ZrCr<sub>3</sub>Ge<sub>2</sub> (space group P6<sub>3</sub>/mmc, No. 194) by r²SCAN => formation energy -0.2 eV per atom
AgPdSbTe<sub>3</sub> (space group Pnma, No. 62), 121Sb Mössbauer spectrum by r2SCAN+rVV10 => isomer shift against InSb (Sb) -4.25 mm/s, quadrupole coupling (Sb) -1.60 mm/s, field gradient Vzz (Sb) 3.65 ×10²¹ V/m², field gradient's asymmetry (Sb) 0.18
GaCrSe<sub>3</sub> (space group Pnma, No. 62) by r²SCAN => distance to the next valence band of its spin 0.00 eV
MgSb (space group Pbca, No. 61) by r2SCAN+rVV10 shifted to the HSE06 gap => refractive index at 589 nm (along a) 5.00, refractive index at 589 nm (along b) 4.48, refractive index at 589 nm (along c) 4.32
La<sub>2</sub>Ni<sub>4</sub>AgSb<sub>3</sub> (space group P-4m2, No. 115) by r²SCAN => formation energy -0.7 eV per atom
Y2Ni3PtP4 (space group P-4m2) by r²SCAN => mean interband ε2 from 800 to 2500 nm 30
TlCaZrF<sub>7</sub> (space group Cmcm, No. 63) by r²SCAN => hole mass (along b) 4.0 m_e, hole mass (along c) 9.8 m_e, hole mass (along a) 11 m_e
Sr<sub>2</sub>NiRhO<sub>5</sub> (space group Cc, No. 9) by r2SCAN+U shifted to the HSE06 gap => refractive index at 589 nm (at 14° from a) 1.39, refractive index at 589 nm (along b) 1.40, refractive index at 589 nm (at 14° from c) 2.09
BaMgMnS<sub>3</sub> (space group Cmcm, No. 63) by HSE06 => calculated band gap 2.9 eV
Rb(H2S)(SH) (space group P-1) by r2SCAN+rVV10 => distance to the next valence band 0.03 eV
LaMnGaO<sub>5</sub> (space group Pbam, No. 55) by r2SCAN+U => volume 12 Å³ per atom
chalcopyrite zinc germanium diphosphide by HSE06 => calculated least direct gap 2.04 eV, calculated band gap with spin-orbit coupling 1.88 eV [experiment: smallest direct gap 2.34 eV (chalcopyrite, 298 K, at Gamma), band gap 2.2 eV (chalcopyrite, 0 K, direct)]